First-principles data

Within harmonic transition-state theory on RPBE//rev-vdW-DF2, the elementary step RhCl3* → RhCl2* + Cl* on C2H5-covered Rh(111) with 5.0 preadsorbed C2H5 per nm² (slab cell with a surface area of 1.01 nm²) (remark: an adsorbed state may be short-lived; it may split as it lands; no saddle, and the path may rise further; may be too fast, as any rise to the separated fragments isn't counted) is found to have a log10 kf(200 °C) in s⁻¹ of 9.4, a log10 kf(300 °C) in s⁻¹ of 9.9 and a log10 kf(400 °C) in s⁻¹ of 10.3.
Within harmonic transition-state theory on RPBE//rev-vdW-DF2, the reaction Ru(C2H5)Cp(CO)2* → Ru(C2H5)(CO)2* + (Cp)* on Ru(10-15) precovered with 8.9 CO per nm² (slab cell with a surface area of 1.69 nm²) (remark: the barrier may be far too high, as the path may not begin at the reactant's lowest pose; DFT didn't follow the whole path; may be too fast, as any rise to the separated fragments isn't counted; the reactant is unbound in this method, so this means little) is found to have a log10 kf(200 °C) in s⁻¹ of -7.2, a log10 kf(300 °C) in s⁻¹ of -3.6 and a log10 kf(400 °C) in s⁻¹ of -1.1.
Hacac* → acac* + H* on the Ir(100) surface (Hacac: acetylacetone (enol), acac: acetylacetonate) was studied in harmonic transition-state theory on r2SCAN+rVV10//rev-vdW-DF2 (remark: the same calculation in rev-vdW-DF2 missed its lab check on barriers), where its log10 kf(200 °C) in s⁻¹ equals 5.3, its log10 kf(300 °C) in s⁻¹ equals 6.7, its log10 kf(400 °C) in s⁻¹ equals 7.8, its log10 of the reverse rate constant in s⁻¹ at 300 °C, per site at unit coverages equals 3.6 and its log10 of the reaction probability per gas-surface collision at 300 °C equals 0.0.
Within harmonic transition-state theory on optB88-vdW//rev-vdW-DF2, the reaction HCOOH* + I* → HCOO* + HI* on Mo(110) precovered with 5.3 I per nm² (1.12 nm² cell) (remark: the same calculation in rev-vdW-DF2 missed its lab check on clean surfaces' barriers; the layer rearranges into a higher form than its reference, and a lower one may exist) is found to have a log10 of the forward rate coefficient in s⁻¹ per surface site at 200 °C, for unit coverages of the reactants of 1.7, a log10 of the forward rate coefficient in s⁻¹ per surface site at 300 °C, for unit coverages of the reactants of 4.0, a log10 of the forward rate coefficient in s⁻¹ per surface site at 400 °C, for unit coverages of the reactants of 5.5 and a log10 of the reverse rate constant in s⁻¹ at 300 °C, per site at unit coverages of 7.0.